LDA gives a perovskite BaZrO3 supercell of 8 formula units with 1 Zr replaced by Zn and 1 O removed (lowest-energy ordering found, stress-free Cm structure, pseudocubic setting with a ≤ b ≤ c, clamped single-domain response at 0 K) (remark: the same calculation in r2SCAN+rVV10 missed its lab check; the cell is polar, so this may be a frozen ferroelectric's response) a min. principal dielectric constant (static) of 35.4, an intermediate principal value of the static permittivity tensor of 41.5 and a static dielectric constant κ along the highest-permittivity principal axis of 43.7.
r2SCAN+rVV10 with PBEsol's Born charges and ε∞ gives SrTiO3 (perovskite, 8 f.u.) with 1 In-for-Ti and 1 Nb-for-Ti substitutions (most stable configuration found, fully relaxed, P1 symmetry, pseudocubic a ≤ b ≤ c, clamped single-domain values at 0 K) (remark: this method missed its lab check; functionals disagree over twofold along one direction; the cell is polar, so this may be a frozen ferroelectric's response; omits the quantum motion that keeps real SrTiO3 non-polar) a min. principal dielectric constant (static) of 63.2, an intermediate principal value of the static permittivity tensor of 172 and a static dielectric constant κ along the highest-permittivity principal axis of 216.